a Σ3(112) grain boundary in Mo with O at interstitial site 1 was studied in PET-MAD (a learned potential), where its segregation energy per defect equals -2.18 eV, its γ_GB equals -2.27 J m-2 and its excess volume ΔV/A equals 0.492 Å.
Within CCSD(T) (Psi4, basis: jun-cc-pV(T+d)Z), the insertion of GaH into H3Sn-NH2 is found to have a binding energy of the pre-reaction complex of 48.88 kJ mol⁻¹, an activation barrier for insertion of 3.36 kJ mol⁻¹ and an overall reaction energy of -165.23 kJ mol⁻¹.
Within a tunnelling model on r²SCAN (our DFT code, on VASP's structure), the Se_Ge defect at film site 12 of the a-Ti0.50(Si,Ge)0.50/Si0.5Ge0.5 contact (coordinated by 4 Ti and 2 Ge, wide sample 7) is found to have a log₁₀(ρ_c in Ω·cm²) of -8.83.
Within r²SCAN (VASP, relaxed), In for Ge in plane 3 (site 4, with 2 Ge and 2 Si as neighbours) at a contact of amorphous Ti0.50(Si,Ge)0.50 on Si0.5Ge0.5, sample 1 is found to have an E_seg relative to the bulk of -0.523 eV, an electron injection barrier shift of 0.608 eV and a dopant-induced volume change ΔV of 5.70 Å3.
Si hopping along O-Ge(for Si⁴⁺)-NH(for O) at a Si(110)/SiO2 interface, model D (around 28: Si-O-Si 158° and 135°) at +3.0% strain was studied in PET-MAD (a learned potential), where its defect formation energy relative to the atom in c-Si equals 2.54 eV and its ΔE of the hop equals -0.637 eV.
Within r2SCAN, a Σ9(221) grain boundary in Cu with S for its roomy atom, in a 2-fold cell is found to have a segregation energy per defect of -0.627 eV, a γ_GB of 0.605 J m-2 and an excess volume ΔV/A of 0.597 Å.
Within PET-MAD (a learned potential), a (20-21) grain boundary in Ru with P in hole 1 is found to have a segregation energy per defect of -0.0656 eV, a γ_GB of 0.78 J m-2 and an excess volume ΔV/A of 0.531 Å.
Within the mean of r²SCAN and BEEF-vdW, O* on the Sc(0001)-supported Lu monolayer with +7% applied strain is found to have a ΔE_ads(O, θ = 1/4 ML) of -6.37 eV, an adsorption energy of oxygen on increasing the coverage from 1/4 to 1/2 ML of -6.26 eV, an E_ads(O) from 1/2 to 1 ML of -6.18 eV and a swap energy of the two topmost layers of the oxygen-covered surface of -0.12 eV atom⁻¹.